Simulation summary

HSE06+D3 predicts that a two-dimensional crystal of Hf2SnSe5Te [Cm] (2-layer) has a mean NN distance of 2.660 Å, a separation of the outermost nuclei along the surface normal of 9.877 Å and an average interlayer spacing of 6.530 Å. r²SCAN gives the (0 1 0) face of CaZr5N6 [C2/m] (4.9 Å thick film) a mean NN distance of 2.232 Å, an extent of the slab's atomic coordinates along the surface normal of 3.220 Å and a minimum interatomic distance of 2.212 Å. GGA-PBEsol gives a (001)-cut slab of Rb (elemental rubidium) (~11 Å thick, outermost Rb replaced by In) a mean NN distance of 3.566 Å, a separation of the outermost nuclei along the surface normal of 4.889 Å and a distance from a substituent to the closest unsubstituted atom of the slab of 3.566 Å. r²SCAN gives the (11-20) face of Hf4GeC2Bi [P-6m2] (5.0 Å thick film) a mean NN distance of 2.340 Å, an extent of the slab's atomic coordinates along the surface normal of 4.371 Å and a minimum interatomic distance of 2.124 Å. r²SCAN gives the (1 0 0) face of RbCuCl3 (rubidium copper trichloride) [I4/mcm] (3.5 Å thick film) a mean NN distance of 2.423 Å, an extent of the slab's atomic coordinates along the surface normal of 2.525 Å and a minimum interatomic distance of 2.174 Å. r²SCAN gives the (11-20) surface of Ti3WRu4 [R-3m] (4.3 Å film) a mean NN distance of 2.505 Å, an extent of the slab's atomic coordinates along the surface normal of 2.222 Å and a minimum interatomic distance of 2.469 Å. r²SCAN gives the (1 1 0) face of Sc2SbTe [P4/mmm] (5.8 Å thick film) a mean NN distance of 2.893 Å, an extent of the slab's atomic coordinates along the surface normal of 3.461 Å and a minimum interatomic distance of 2.882 Å. r²SCAN predicts that the (110) surface of Nb2WCrC2 [P4mm] (4.4 Å film) has a mean NN distance of 2.059 Å, an extent of the slab's atomic coordinates along the surface normal of 2.521 Å and a minimum interatomic distance of 1.945 Å.